Relaxed structures from a DFT study of an adlayer of NH2 on Si/Ti-terminated Ti5Si3(0001)

They can include metastable forms and reference structures, such as a clean host or a free molecule. Learned potentials proposed many of the starting structures, and made any amorphous part.

A slab (H12N6Si36Ti54, net moment 1.2 μB), relaxed in rev-vdW-DF2 with the first 48 atoms held:
108
Lattice="12.894 0 0 -6.447 11.1665 0 0 0 25" pbc="T T F"
Si 6.447 0.807 6
Si 2.525 1.458 6
Si 10.369 1.458 6
Ti 0 1.858 6
Ti 4.838 2.793 6
Ti 8.056 2.793 6
Si 0 4.529 6
Si 3.922 5.18 6
Si 8.972 5.18 6
Ti 6.447 5.58 6
Ti -1.609 6.515 6
Ti 1.609 6.515 6
Si 6.447 8.251 6
Si -2.525 8.902 6
Si 2.525 8.902 6
Ti 0 9.303 6
Ti -4.838 10.237 6
Ti 4.838 10.237 6
Ti 4.298 0 7.276
Ti 8.596 0 7.276
Ti -2.149 3.722 7.276
Ti 2.149 3.722 7.276
Ti -4.298 7.444 7.276
Ti 4.298 7.444 7.276
Ti 1.609 0.929 8.552
Ti 11.285 0.929 8.552
Ti 6.447 1.864 8.552
Si 3.922 2.264 8.552
Si 8.972 2.264 8.552
Si 0 2.915 8.552
Ti 4.838 4.651 8.552
Ti 8.056 4.651 8.552
Ti 0 5.586 8.552
Si -2.525 5.987 8.552
Si 2.525 5.987 8.552
Si 6.447 6.637 8.552
Ti -1.609 8.373 8.552
Ti 1.609 8.373 8.552
Ti 6.447 9.308 8.552
Si -3.922 9.709 8.552
Si 3.922 9.709 8.552
Si 0 10.36 8.552
Ti 4.298 0 9.829
Ti 8.596 0 9.829
Ti -2.149 3.722 9.829
Ti 2.149 3.722 9.829
Ti -4.298 7.444 9.829
Ti 4.298 7.444 9.829
Ti 8.001 2.825 10.988
Ti 1.554 6.547 10.988
Ti -4.893 10.269 10.988
Si 6.441 0.787 11.11
Si 2.539 1.472 11.11
Ti -0.018 1.834 11.084
Ti 4.85 2.821 11.085
Si -0.005 4.51 11.11
Si 8.986 5.194 11.11
Ti 6.429 5.556 11.085
Ti -1.597 6.543 11.084
Si 6.441 8.232 11.11
Si 2.539 8.916 11.11
Ti -0.018 9.278 11.085
Ti 4.85 10.265 11.085
Si 10.305 1.494 11.22
Si 3.858 5.217 11.22
Si -2.588 8.939 11.219
Ti 4.316 0.071 12.507
Ti 2.097 3.671 12.507
Ti -2.131 3.793 12.507
Ti 8.543 7.393 12.507
Ti 4.316 7.515 12.507
Ti 2.097 11.115 12.507
Si 9.002 2.247 13.326
Si 2.555 5.969 13.326
Si -3.891 9.691 13.326
Ti 1.54 0.874 13.555
Ti 6.46 1.951 13.556
Si 3.902 2.28 13.636
Si -0.024 2.924 13.636
Ti 7.987 4.596 13.557
Ti 0.013 5.672 13.557
Si -2.545 6.002 13.636
Si 6.423 6.646 13.637
Ti 1.54 8.319 13.556
Ti 6.461 9.395 13.557
Si 3.902 9.725 13.636
Si -0.024 10.369 13.636
Ti 11.163 0.999 13.86
Ti 4.716 4.722 13.861
Ti -1.73 8.443 13.859
N 6.971 3.419 15.018
N 0.522 7.143 15.017
N -5.925 10.865 15.017
H 12.697 0.114 15.634
H 7.696 3.002 15.622
H 6.252 3.833 15.636
H 1.246 6.726 15.621
H -0.197 7.557 15.635
H -5.201 10.448 15.622
N 10.871 1.168 15.78
N 4.427 4.887 15.781
N -2.024 8.61 15.779
H 10.214 0.586 16.303
H 11.05 2.027 16.302
H 3.771 4.304 16.305
H 4.608 5.745 16.305
H -2.682 8.028 16.3
H -1.845 9.469 16.303

A slab (H20N10Si36Ti54, net moment 1.1 μB), relaxed in rev-vdW-DF2 with the first 48 atoms held:
120
Lattice="12.894 0 0 -6.447 11.1665 0 0 0 25" pbc="T T F"
Si 6.447 0.807 6
Si 2.525 1.458 6
Si 10.369 1.458 6
Ti 0 1.858 6
Ti 4.838 2.793 6
Ti 8.056 2.793 6
Si 0 4.529 6
Si 3.922 5.18 6
Si 8.972 5.18 6
Ti 6.447 5.58 6
Ti -1.609 6.515 6
Ti 1.609 6.515 6
Si 6.447 8.251 6
Si -2.525 8.902 6
Si 2.525 8.902 6
Ti 0 9.303 6
Ti -4.838 10.237 6
Ti 4.838 10.237 6
Ti 4.298 0 7.276
Ti 8.596 0 7.276
Ti -2.149 3.722 7.276
Ti 2.149 3.722 7.276
Ti -4.298 7.444 7.276
Ti 4.298 7.444 7.276
Ti 1.609 0.929 8.552
Ti 11.285 0.929 8.552
Ti 6.447 1.864 8.552
Si 3.922 2.264 8.552
Si 8.972 2.264 8.552
Si 0 2.915 8.552
Ti 4.838 4.651 8.552
Ti 8.056 4.651 8.552
Ti 0 5.586 8.552
Si -2.525 5.987 8.552
Si 2.525 5.987 8.552
Si 6.447 6.637 8.552
Ti -1.609 8.373 8.552
Ti 1.609 8.373 8.552
Ti 6.447 9.308 8.552
Si -3.922 9.709 8.552
Si 3.922 9.709 8.552
Si 0 10.36 8.552
Ti 4.298 0 9.829
Ti 8.596 0 9.829
Ti -2.149 3.722 9.829
Ti 2.149 3.722 9.829
Ti -4.298 7.444 9.829
Ti 4.298 7.444 9.829
Ti -1.571 6.54 11.033
Ti 0.013 9.253 11.028
Ti 4.893 10.259 11.019
Si 6.458 0.767 11.134
Si 2.547 1.475 11.096
Si 10.365 1.455 11.101
Ti 0.016 1.814 11.069
Ti 4.857 2.799 11.075
Si 0.016 4.529 11.098
Si 3.881 5.186 11.097
Ti 6.445 5.523 11.058
Ti 1.592 6.554 11.087
Si 6.445 8.231 11.144
Si -2.531 8.919 11.143
Ti -4.88 10.267 11.05
Ti 8.026 2.824 11.169
Si 9.026 5.198 11.198
Si 2.568 8.95 11.166
Ti -4.3 7.466 12.449
Ti 4.311 0.041 12.471
Ti 8.606 0.063 12.521
Ti -2.033 3.623 12.456
Ti 2.091 3.686 12.513
Ti 4.255 7.427 12.461
Si -2.646 5.868 13.382
Ti 1.59 0.88 13.5
Ti 4.863 4.673 13.498
Si 3.972 9.722 13.484
Si 0.006 10.279 13.49
Si 3.894 2.282 13.609
Ti 7.909 4.675 13.63
Si 2.526 5.959 13.587
Si 6.426 6.873 13.611
Ti -1.532 8.262 13.592
Ti 6.506 9.416 13.576
Si -3.708 9.617 13.631
Ti 11.227 0.962 13.741
Ti 6.383 1.672 13.728
Si 9.009 2.315 13.696
Ti -0.025 5.567 13.665
Ti 1.742 8.427 13.79
Si 0.035 2.942 13.89
N 6.224 4.51 15.04
N -0.517 7.106 15.047
N -5.795 10.919 15.002
N 8.792 3.429 15.162
N 6.392 7.833 15.195
N -2.851 9.144 15.202
N 0.053 4.119 15.339
H 9.705 3.673 15.549
H 12.768 0.154 15.56
H 6.251 3.649 15.607
H 0.241 7.54 15.605
N 11.007 1.067 15.709
N 6.476 1.548 15.712
H 6.266 5.307 15.688
H -1.213 6.75 15.716
H 5.512 7.888 15.719
N 1.981 8.589 15.743
H -2.365 9.869 15.74
H -5.13 10.498 15.666
H 7.195 7.8 15.831
H -3.246 8.429 15.821
H 8.168 3.061 15.892
H 0.923 4.174 15.877
H -0.75 4.15 15.975
H 7.205 0.976 16.147
H 10.358 0.435 16.185
H 5.631 1.464 16.283
H 11.229 1.838 16.34
H 2.649 8.032 16.279
H 1.784 9.451 16.256

A slab (H20N10Si36Ti54, net moment 1.1 μB), relaxed in rev-vdW-DF2 with the first 48 atoms held:
120
Lattice="12.894 0 0 -6.447 11.1665 0 0 0 25" pbc="T T F"
Si 6.447 0.807 6
Si 2.525 1.458 6
Si 10.369 1.458 6
Ti 0 1.858 6
Ti 4.838 2.793 6
Ti 8.056 2.793 6
Si 0 4.529 6
Si 3.922 5.18 6
Si 8.972 5.18 6
Ti 6.447 5.58 6
Ti -1.609 6.515 6
Ti 1.609 6.515 6
Si 6.447 8.251 6
Si -2.525 8.902 6
Si 2.525 8.902 6
Ti 0 9.303 6
Ti -4.838 10.237 6
Ti 4.838 10.237 6
Ti 4.298 0 7.276
Ti 8.596 0 7.276
Ti -2.149 3.722 7.276
Ti 2.149 3.722 7.276
Ti -4.298 7.444 7.276
Ti 4.298 7.444 7.276
Ti 1.609 0.929 8.552
Ti 11.285 0.929 8.552
Ti 6.447 1.864 8.552
Si 3.922 2.264 8.552
Si 8.972 2.264 8.552
Si 0 2.915 8.552
Ti 4.838 4.651 8.552
Ti 8.056 4.651 8.552
Ti 0 5.586 8.552
Si -2.525 5.987 8.552
Si 2.525 5.987 8.552
Si 6.447 6.637 8.552
Ti -1.609 8.373 8.552
Ti 1.609 8.373 8.552
Ti 6.447 9.308 8.552
Si -3.922 9.709 8.552
Si 3.922 9.709 8.552
Si 0 10.36 8.552
Ti 4.298 0 9.829
Ti 8.596 0 9.829
Ti -2.149 3.722 9.829
Ti 2.149 3.722 9.829
Ti -4.298 7.444 9.829
Ti 4.298 7.444 9.829
Ti 6.438 5.537 11.043
Ti -1.577 6.554 11.019
Ti 0.007 9.263 11.029
Ti -4.889 10.236 11.05
Ti 4.896 10.247 11.032
Si 6.454 0.781 11.117
Si 2.53 1.454 11.079
Si 10.363 1.451 11.107
Ti 0.005 1.808 11.059
Si 0 4.542 11.065
Ti 1.568 6.564 11.06
Si 6.437 8.186 11.135
Si 2.556 8.945 11.146
Ti 4.844 2.818 11.2
Ti 8.035 2.823 11.16
Si 3.852 5.209 11.182
Si 9.032 5.198 11.187
Si -2.532 8.929 11.16
Ti 8.609 0.047 12.515
Ti 4.318 0.083 12.492
Ti -1.995 3.619 12.455
Ti 1.996 3.652 12.465
Ti -4.29 7.458 12.458
Ti 4.233 7.475 12.497
Si -2.616 5.875 13.367
Si 6.421 6.816 13.406
Ti 1.513 0.857 13.462
Si 2.494 5.943 13.506
Ti 6.495 9.419 13.473
Si 3.969 9.741 13.538
Si 0.007 10.277 13.5
Ti 7.945 4.691 13.628
Ti -1.531 8.266 13.596
Si -3.706 9.631 13.592
Ti 6.427 1.664 13.65
Si 3.792 2.272 13.717
Si 9.013 2.321 13.671
Ti 4.829 4.688 13.668
Ti -0.04 5.571 13.672
Ti 11.224 0.968 13.769
Ti 1.721 8.416 13.778
Si 0.025 2.941 13.969
N -0.476 7.136 15.046
N -5.858 10.802 14.972
N 8.869 3.446 15.142
N 6.389 4.599 15.071
N 3.916 3.38 15.197
N -2.913 9.113 15.18
N -0.01 4.164 15.39
H 2.992 3.634 15.548
H 9.808 3.649 15.488
H 12.721 0.023 15.558
H 0.3 7.543 15.601
H -5.129 10.442 15.605
N 10.998 1.046 15.737
N 6.443 1.589 15.654
H 6.403 3.76 15.672
H 6.403 5.427 15.678
H -1.174 6.807 15.725
N 2.035 8.602 15.716
H -3.373 8.397 15.751
H -2.449 9.816 15.766
H 8.273 3.126 15.912
H 4.53 3.106 15.971
H -0.847 4.214 15.979
H 0.817 4.283 15.985
H 5.635 1.197 16.147
H 7.271 1.182 16.103
H 10.312 0.45 16.207
H 2.827 8.155 16.182
H 1.774 9.439 16.241
H 11.305 1.768 16.391

A slab (H20N10Si36Ti54, net moment 1.1 μB), relaxed in rev-vdW-DF2 with the first 48 atoms held:
120
Lattice="12.894 0 0 -6.447 11.1665 0 0 0 25" pbc="T T F"
Si 6.447 0.807 6
Si 2.525 1.458 6
Si 10.369 1.458 6
Ti 0 1.858 6
Ti 4.838 2.793 6
Ti 8.056 2.793 6
Si 0 4.529 6
Si 3.922 5.18 6
Si 8.972 5.18 6
Ti 6.447 5.58 6
Ti -1.609 6.515 6
Ti 1.609 6.515 6
Si 6.447 8.251 6
Si -2.525 8.902 6
Si 2.525 8.902 6
Ti 0 9.303 6
Ti -4.838 10.237 6
Ti 4.838 10.237 6
Ti 4.298 0 7.276
Ti 8.596 0 7.276
Ti -2.149 3.722 7.276
Ti 2.149 3.722 7.276
Ti -4.298 7.444 7.276
Ti 4.298 7.444 7.276
Ti 1.609 0.929 8.552
Ti 11.285 0.929 8.552
Ti 6.447 1.864 8.552
Si 3.922 2.264 8.552
Si 8.972 2.264 8.552
Si 0 2.915 8.552
Ti 4.838 4.651 8.552
Ti 8.056 4.651 8.552
Ti 0 5.586 8.552
Si -2.525 5.987 8.552
Si 2.525 5.987 8.552
Si 6.447 6.637 8.552
Ti -1.609 8.373 8.552
Ti 1.609 8.373 8.552
Ti 6.447 9.308 8.552
Si -3.922 9.709 8.552
Si 3.922 9.709 8.552
Si 0 10.36 8.552
Ti 4.298 0 9.829
Ti 8.596 0 9.829
Ti -2.149 3.722 9.829
Ti 2.149 3.722 9.829
Ti -4.298 7.444 9.829
Ti 4.298 7.444 9.829
Ti 8.011 2.808 10.98
Ti 6.436 5.527 11.044
Ti -1.594 6.525 11.037
Ti 1.561 6.552 11.025
Ti -4.892 10.273 11.044
Ti 4.875 10.286 11.039
Si 2.514 1.476 11.071
Ti -0.026 1.821 11.058
Si 0.01 4.521 11.119
Si 8.998 5.198 11.146
Si 6.429 8.26 11.07
Ti -0.005 9.257 11.068
Si 6.446 0.762 11.171
Si 10.314 1.482 11.195
Ti 4.868 2.812 11.241
Si 3.869 5.207 11.188
Si -2.568 8.904 11.172
Si 2.567 8.915 11.155
Ti 4.236 0.042 12.445
Ti -2.078 3.706 12.478
Ti 2.142 3.679 12.535
Ti 8.419 7.418 12.476
Ti 4.374 7.451 12.493
Ti 2.134 11.11 12.485
Si 9.009 2.235 13.318
Si -2.71 5.917 13.412
Ti 1.519 0.856 13.456
Ti 7.899 4.585 13.481
Si 2.454 6.045 13.463
Si 3.974 9.73 13.535
Si -0.048 10.382 13.537
Ti -0.071 5.611 13.644
Ti -1.566 8.296 13.604
Ti 6.46 9.33 13.648
Si -3.767 9.598 13.615
Ti 6.459 1.923 13.696
Ti 11.193 0.986 13.805
Si 3.852 2.194 13.775
Si 0.024 2.97 13.836
Ti 4.671 4.798 13.778
Ti 1.702 8.469 13.786
Si 6.415 6.709 13.946
N -0.513 7.153 15.038
N -5.885 10.956 14.98
N 7.146 3.469 15.076
N 4.899 1.802 15.25
N -2.952 9.061 15.198
N 0.014 4.146 15.288
N 6.385 7.932 15.371
H 12.709 0.215 15.563
H 4.694 0.879 15.634
H 7.892 3.044 15.644
H 0.256 7.58 15.589
H -5.206 10.543 15.634
H 6.433 3.848 15.712
H -1.193 6.792 15.72
H -3.367 8.296 15.74
N 2.015 8.551 15.733
N 10.933 1.145 15.756
N 4.505 4.816 15.762
H -2.49 9.734 15.818
H -0.814 4.151 15.892
H 0.864 4.197 15.859
H 5.509 8.029 15.895
H 4.925 2.519 15.986
H 7.177 7.937 16.023
H 10.317 0.494 16.25
H 3.619 4.537 16.193
H 2.65 7.913 16.218
H 11.013 1.997 16.312
H 1.932 9.414 16.273
H 4.942 5.506 16.378

A slab (H20N10Si36Ti54, net moment 1.2 μB), relaxed in rev-vdW-DF2 with the first 48 atoms held:
120
Lattice="12.894 0 0 -6.447 11.1665 0 0 0 25" pbc="T T F"
Si 6.447 0.807 6
Si 2.525 1.458 6
Si 10.369 1.458 6
Ti 0 1.858 6
Ti 4.838 2.793 6
Ti 8.056 2.793 6
Si 0 4.529 6
Si 3.922 5.18 6
Si 8.972 5.18 6
Ti 6.447 5.58 6
Ti -1.609 6.515 6
Ti 1.609 6.515 6
Si 6.447 8.251 6
Si -2.525 8.902 6
Si 2.525 8.902 6
Ti 0 9.303 6
Ti -4.838 10.237 6
Ti 4.838 10.237 6
Ti 4.298 0 7.276
Ti 8.596 0 7.276
Ti -2.149 3.722 7.276
Ti 2.149 3.722 7.276
Ti -4.298 7.444 7.276
Ti 4.298 7.444 7.276
Ti 1.609 0.929 8.552
Ti 11.285 0.929 8.552
Ti 6.447 1.864 8.552
Si 3.922 2.264 8.552
Si 8.972 2.264 8.552
Si 0 2.915 8.552
Ti 4.838 4.651 8.552
Ti 8.056 4.651 8.552
Ti 0 5.586 8.552
Si -2.525 5.987 8.552
Si 2.525 5.987 8.552
Si 6.447 6.637 8.552
Ti -1.609 8.373 8.552
Ti 1.609 8.373 8.552
Ti 6.447 9.308 8.552
Si -3.922 9.709 8.552
Si 3.922 9.709 8.552
Si 0 10.36 8.552
Ti 4.298 0 9.829
Ti 8.596 0 9.829
Ti -2.149 3.722 9.829
Ti 2.149 3.722 9.829
Ti -4.298 7.444 9.829
Ti 4.298 7.444 9.829
Ti -0.025 1.805 11.019
Ti 8.02 2.8 10.995
Ti 6.429 5.531 11.046
Ti 1.536 6.53 11.021
Ti -0.025 9.257 11.036
Ti -4.888 10.263 11.031
Ti 4.877 10.27 11.043
Si 2.521 1.477 11.056
Si 8.975 5.188 11.084
Ti -1.596 6.511 11.086
Si 6.432 8.249 11.097
Si 2.512 8.892 11.082
Si 6.448 0.747 11.219
Si 10.322 1.475 11.229
Ti 4.874 2.82 11.249
Si 0.001 4.467 11.182
Si 3.865 5.227 11.205
Si -2.567 8.896 11.158
Ti 4.177 0.027 12.447
Ti 2.189 3.68 12.54
Ti -2.176 3.777 12.493
Ti 8.498 7.388 12.475
Ti 4.295 7.563 12.492
Ti 2.219 11.04 12.492
Si 9.02 2.193 13.328
Si -0.042 10.515 13.39
Ti 1.514 0.852 13.452
Si -0.025 2.896 13.466
Ti 7.942 4.615 13.471
Si 2.447 6.049 13.456
Ti 6.384 9.384 13.545
Si -2.597 6.004 13.611
Ti -1.578 8.371 13.626
Ti 6.461 1.968 13.679
Ti 1.52 8.411 13.661
Si -3.854 9.602 13.675
Si 3.848 2.18 13.789
Ti 4.662 4.827 13.786
Ti -0.054 5.48 13.784
Si 6.402 6.756 13.848
Ti 11.249 0.912 13.921
Si 3.836 9.637 13.951
N 0.336 0.009 14.916
N -0.05 8.014 15.042
N 7.145 3.534 15.053
N -2.952 9.089 15.224
N 4.929 1.827 15.25
N 6.464 7.985 15.303
N 2.788 9.031 15.371
H -0.146 0.684 15.543
H -5.897 10.371 15.531
H 4.742 0.901 15.641
H 7.869 3.088 15.632
H -0.033 7.14 15.603
H 6.424 3.91 15.681
N 0.003 5.113 15.718
H -0.062 8.788 15.72
N 10.843 1.296 15.819
N 4.513 4.866 15.768
H -3.289 8.291 15.773
H -2.593 9.82 15.847
H 7.314 7.909 15.872
H 5.646 7.991 15.923
H 3.097 8.219 15.916
H 4.936 2.547 15.983
H 2.385 9.741 15.989
H 10.372 2.158 16.094
H 3.613 4.627 16.195
H -0.805 4.724 16.209
H 0.85 4.748 16.159
H 4.995 5.508 16.402
H 10.896 0.678 16.633

A slab (H24N12Si36Ti54, net moment 1.1 μB), relaxed in rev-vdW-DF2 with the first 48 atoms held:
126
Lattice="12.894 0 0 -6.447 11.1665 0 0 0 25" pbc="T T F"
Si 6.447 0.807 6
Si 2.525 1.458 6
Si 10.369 1.458 6
Ti 0 1.858 6
Ti 4.838 2.793 6
Ti 8.056 2.793 6
Si 0 4.529 6
Si 3.922 5.18 6
Si 8.972 5.18 6
Ti 6.447 5.58 6
Ti -1.609 6.515 6
Ti 1.609 6.515 6
Si 6.447 8.251 6
Si -2.525 8.902 6
Si 2.525 8.902 6
Ti 0 9.303 6
Ti -4.838 10.237 6
Ti 4.838 10.237 6
Ti 4.298 0 7.276
Ti 8.596 0 7.276
Ti -2.149 3.722 7.276
Ti 2.149 3.722 7.276
Ti -4.298 7.444 7.276
Ti 4.298 7.444 7.276
Ti 1.609 0.929 8.552
Ti 11.285 0.929 8.552
Ti 6.447 1.864 8.552
Si 3.922 2.264 8.552
Si 8.972 2.264 8.552
Si 0 2.915 8.552
Ti 4.838 4.651 8.552
Ti 8.056 4.651 8.552
Ti 0 5.586 8.552
Si -2.525 5.987 8.552
Si 2.525 5.987 8.552
Si 6.447 6.637 8.552
Ti -1.609 8.373 8.552
Ti 1.609 8.373 8.552
Ti 6.447 9.308 8.552
Si -3.922 9.709 8.552
Si 3.922 9.709 8.552
Si 0 10.36 8.552
Ti 4.298 0 9.829
Ti 8.596 0 9.829
Ti -2.149 3.722 9.829
Ti 2.149 3.722 9.829
Ti -4.298 7.444 9.829
Ti 4.298 7.444 9.829
Ti -1.565 6.552 11.025
Ti 0.008 9.258 11.026
Ti 4.885 10.253 11.011
Si 6.463 0.775 11.13
Si 2.523 1.47 11.106
Si 10.366 1.451 11.099
Ti 0.005 1.821 11.059
Ti 4.88 2.795 11.051
Si 0.022 4.539 11.099
Si 3.915 5.159 11.098
Ti 6.463 5.519 11.056
Ti 1.594 6.557 11.075
Si 6.435 8.222 11.145
Ti -4.895 10.262 11.051
Ti 8.037 2.825 11.165
Si 9.037 5.201 11.19
Si -2.538 8.931 11.156
Si 2.56 8.946 11.166
Ti -2.018 3.621 12.448
Ti 4.209 7.395 12.447
Ti 4.313 0.1 12.455
Ti 8.602 0.057 12.521
Ti 2.122 3.706 12.479
Ti -4.31 7.466 12.45
Si -2.647 5.872 13.368
Si 3.973 9.709 13.468
Si -0.012 10.292 13.495
Ti 1.625 0.915 13.613
Ti 4.824 4.681 13.591
Ti 7.946 4.664 13.626
Ti -0.047 5.571 13.645
Si 6.401 6.869 13.595
Ti -1.532 8.26 13.584
Ti 6.508 9.399 13.565
Si -3.685 9.631 13.608
Ti 11.268 0.95 13.72
Ti 6.395 1.69 13.703
Si 9.038 2.3 13.69
Si 3.842 2.265 13.831
Si 2.545 5.928 13.8
Ti 1.737 8.445 13.773
Si 0.051 2.971 13.881
N 6.353 4.485 15.021
N -0.546 7.094 15.046
N -5.852 10.83 15.004
N 8.872 3.423 15.151
N 6.393 7.806 15.19
N -2.862 9.131 15.192
N 2.884 1.648 15.32
N 3.517 5.373 15.288
N 0.014 4.138 15.352
H 12.694 0.07 15.542
H 9.799 3.661 15.506
H 6.381 3.613 15.574
H 0.225 7.524 15.591
N 11.01 1.047 15.692
N 6.454 1.57 15.7
H 6.339 5.266 15.691
H -1.233 6.74 15.723
H 5.526 7.923 15.725
N 1.956 8.545 15.74
H -2.336 9.814 15.749
H -5.181 10.476 15.698
H 7.206 7.787 15.813
H -3.267 8.405 15.793
H 3.325 0.92 15.891
H 2.38 2.299 15.932
H 8.271 3.068 15.905
H 0.849 4.259 15.935
H 3.178 4.599 15.869
H 3.929 6.091 15.893
H -0.815 4.162 15.957
H 10.306 0.462 16.148
H 7.164 0.964 16.123
H 1.708 9.4 16.244
H 5.64 1.567 16.32
H 11.253 1.813 16.323
H 2.615 8.017 16.315

A slab (H24N12Si36Ti54, net moment 1.3 μB), relaxed in rev-vdW-DF2 with the first 48 atoms held:
126
Lattice="12.894 0 0 -6.447 11.1665 0 0 0 25" pbc="T T F"
Si 6.447 0.807 6
Si 2.525 1.458 6
Si 10.369 1.458 6
Ti 0 1.858 6
Ti 4.838 2.793 6
Ti 8.056 2.793 6
Si 0 4.529 6
Si 3.922 5.18 6
Si 8.972 5.18 6
Ti 6.447 5.58 6
Ti -1.609 6.515 6
Ti 1.609 6.515 6
Si 6.447 8.251 6
Si -2.525 8.902 6
Si 2.525 8.902 6
Ti 0 9.303 6
Ti -4.838 10.237 6
Ti 4.838 10.237 6
Ti 4.298 0 7.276
Ti 8.596 0 7.276
Ti -2.149 3.722 7.276
Ti 2.149 3.722 7.276
Ti -4.298 7.444 7.276
Ti 4.298 7.444 7.276
Ti 1.609 0.929 8.552
Ti 11.285 0.929 8.552
Ti 6.447 1.864 8.552
Si 3.922 2.264 8.552
Si 8.972 2.264 8.552
Si 0 2.915 8.552
Ti 4.838 4.651 8.552
Ti 8.056 4.651 8.552
Ti 0 5.586 8.552
Si -2.525 5.987 8.552
Si 2.525 5.987 8.552
Si 6.447 6.637 8.552
Ti -1.609 8.373 8.552
Ti 1.609 8.373 8.552
Ti 6.447 9.308 8.552
Si -3.922 9.709 8.552
Si 3.922 9.709 8.552
Si 0 10.36 8.552
Ti 4.298 0 9.829
Ti 8.596 0 9.829
Ti -2.149 3.722 9.829
Ti 2.149 3.722 9.829
Ti -4.298 7.444 9.829
Ti 4.298 7.444 9.829
Ti 4.858 2.806 11.042
Ti 6.467 5.535 11.037
Ti -1.555 6.543 11.017
Ti -4.876 10.266 11.033
Ti 4.9 10.258 11.01
Si 6.446 0.807 11.105
Si 2.541 1.456 11.125
Si 10.363 1.458 11.111
Ti 0.011 1.814 11.081
Si 0.022 4.521 11.089
Si 3.915 5.174 11.058
Si 6.457 8.236 11.119
Si -2.517 8.926 11.099
Ti 0.035 9.273 11.139
Ti 8.027 2.849 11.185
Si 9.032 5.223 11.193
Ti 1.605 6.559 11.162
Si 2.586 8.957 11.189
Ti -2.077 3.635 12.441
Ti 4.296 7.388 12.422
Ti 4.32 0.01 12.495
Ti 8.575 0.11 12.482
Ti 2.161 3.705 12.475
Ti -4.285 7.52 12.457
Ti 4.967 4.644 13.405
Si -2.62 5.898 13.388
Si 3.873 9.667 13.421
Ti -1.593 8.274 13.522
Ti 6.463 9.497 13.475
Ti 1.664 0.884 13.6
Ti 6.398 1.764 13.642
Ti 7.953 4.724 13.642
Ti -0.053 5.539 13.556
Si 6.441 6.928 13.631
Si 9.021 2.332 13.707
Si 2.649 5.905 13.69
Ti 1.607 8.299 13.653
Si 0.04 10.372 13.682
Si 3.869 2.267 13.785
Si 0.044 2.952 13.771
Si -3.759 9.653 13.759
Ti 11.258 0.846 13.878
N -0.317 7.201 14.89
N -6.183 11.139 14.921
N 6.265 4.546 15.028
N 8.829 3.449 15.184
N 2.488 6.95 15.228
N 6.425 7.961 15.199
N 0.959 9.744 15.189
N 2.908 1.667 15.285
N 0.016 4.109 15.253
N -2.793 9.031 15.254
H -0.137 0.704 15.531
H -1.028 6.839 15.539
H 0.394 7.604 15.516
H 1.692 10.399 15.479
N 6.426 1.65 15.649
H 6.294 3.683 15.594
H 9.727 3.761 15.559
H 3.407 7.235 15.573
H -5.982 10.366 15.578
H 6.263 5.35 15.666
N 10.777 1.053 15.808
H 0.878 4.125 15.81
H 7.254 7.906 15.802
H 5.574 7.989 15.773
H -3.197 8.291 15.839
H -2.329 9.73 15.845
H 3.341 0.943 15.869
H 2.477 2.378 15.886
H 8.179 3.161 15.925
H -0.789 4.021 15.882
H 1.938 6.578 16.012
H 0.398 9.479 16.007
H 7.152 1.137 16.159
H 5.572 1.599 16.212
H 10.047 1.656 16.189
H 11.027 0.368 16.529
